First-principles data

Calculations on the recoil ejection of Cl from the surface of Si(100)-(2×1), with one H on each dimer atom, then modified (added HCl: 0.8 per nm²) (kick along the outward normal to the Cl atom, which has 1 Cl-Si bond to the surface and is outermost, 1.18 nm² cell at 0 K) with r2SCAN yield a Cl–Si bond length to the surface before the recoil of 2.08 Å and an atoms-in-molecules (AIM) charge on the kicked Cl before the impulse of -0.76 e.